Calculated properties

With HSE06 on r2SCAN geometries, we obtain for an In atom (bonded to 6 O; 3.71 Å from the defect) at interstitial H (charge -1; as H on metal; nearest metals In at 1.8 Å, In at 1.9 Å, Ga at 2.9 Å, Ga at 3.0 Å and Ga at 3.1 Å) in amorphous InGaZnO_x (In/Ga/Zn molar ratio 3/2/1) (remark: such values missed their lab check, which had only other elements; a learned potential made the glass; usually not the lowest form at this charge; includes a lasting rearrangement of the glass) a ¹¹⁵In nuclear quadrupole coupling constant (C_Q) of -245 MHz. With LAK on r2SCAN geometries, we obtain for an In atom (bonded to 5 O at 2.06 to 2.29 Å) in amorphous In-Zn oxide (In:Zn = 5:1) (defect-free, quenched sample 4) (remark: such values missed their lab check, which had only other elements; a learned potential made the glass) a ¹¹⁵In nuclear quadrupole coupling constant (C_Q) of -202 MHz. With LAK on r2SCAN geometries, we obtain for an In atom (bonded to 6 O; to 5 O without the defect; 3.18 Å from the defect) at an O vacancy (charge +2; the missing O was bonded to 4 In; nearest metals In at 2.1 Å, In at 2.2 Å, In at 2.4 Å, In at 2.7 Å and In at 3.2 Å) in In-Ga-O in the amorphous phase (In:Ga at. ratio 2:1) (remark: such values missed their lab check, which had only other elements; a learned potential made the glass) a ¹¹⁵In nuclear quadrupole coupling constant (C_Q) of -169 MHz. Calculations on an In atom (bonded to 5 O; 3.56 Å from the defect) at interstitial H (charge +1; as a hydroxyl; nearest metals In at 2.6 Å, In at 2.6 Å, In at 2.6 Å, In at 2.7 Å and Zn at 2.8 Å) in In-Zn-O in the amorphous phase (In:Zn at. ratio 2:1) with HSE06 on r2SCAN geometries (remark: such values missed their lab check, which had only other elements; a learned potential made the glass; includes a lasting rearrangement of the glass) yield a ¹¹⁵In nuclear quadrupole coupling constant (C_Q) of 180 MHz.